First-principles data

With PBE, we obtain for WCoP (space group Pnma, #62) (P = 6 GPa) a theoretical band gap of 0.00 eV.